Formula & Case & Method & Remark & Result \\
\hline
dissociation of adsorbed COOH into adsorbed COH and O on Ni(111) & - & optB88-vdW//rev-vdW-DF2 & the same calculation in rev-vdW-DF2 missed its lab check & E$_a$ from the adsorbed reactant 1.18 eV \\
the reaction SiH3SiHSiH3* → SiH3SiH* + SiH3* on Si/Ti-terminated C54-TiSi2(131) (axes a < b < c) & - & rev-vdW-DF2 & this method missed its lab check; the saddle has no imaginary mode on a rigid slab; the barrier may be too low, as DFT didn't follow the whole path & E$_a$ from the adsorbed reactant 0.06 eV \\
elementary step *AlH$_2$(N(CH$_3$)$_3$) → *AlH$_2$ + *N(CH$_3$)$_3$ on the Al termination of RuAl(100) & - & r2SCAN+rVV10//rev-vdW-DF2 & the same calculation in rev-vdW-DF2 missed its lab check; the barrier may be too low, as DFT didn't follow the whole path & E$_a$ from the adsorbed reactant 0.88 eV \\
elementary step Ta(NH$_2$)Br(ad) → TaBr(ad) + NH$_2$(ad) on ε-TaN(10$\bar{1}$1) terminated by N atoms & - & r2SCAN+rVV10//rev-vdW-DF2 & the same calculation in rev-vdW-DF2 missed its lab check & E$_a$ from the adsorbed reactant 0.70 eV \\
Ni(CH$_2$CHCH$_2$)(CH$_2$CCH$_2$)* → Ni(CH$_2$CHCH$_2$)* + CH$_2$CCH$_2$* on Ni-terminated δ-Ni$_2$Si(100) (b < a < c) & - & rev-vdW-DF2 & this method missed its lab check & E$_a$ from the adsorbed reactant 0.45 eV \\
CC(O)CHCO(ads) → OCCHCO(ads) + C(ads) on Co(0001) & - & RPBE//rev-vdW-DF2 & - & E$_a$ from the adsorbed reactant 0.74 eV \\
C–H bond cleavage in adsorbed cyclopentadiene to give adsorbed Cp and H on Al/Co-terminated CoAl(110) & - & r2SCAN+rVV10//rev-vdW-DF2 & the same calculation in rev-vdW-DF2 missed its lab check; the slab's lower magnetic state isn't used & E$_a$ from the adsorbed reactant 0.93 eV; transition-state energy relative to the gas-phase reactant -1.46 eV \\
reaction Hacac* → acac* + H* on Si-terminated CoSi2(111) & Hacac: acetylacetone (enol), acac: acetylacetonate & RPBE//rev-vdW-DF2 & the reactant is unbound in this method, so this means little & E$_a$ from the adsorbed reactant 0.21 eV \\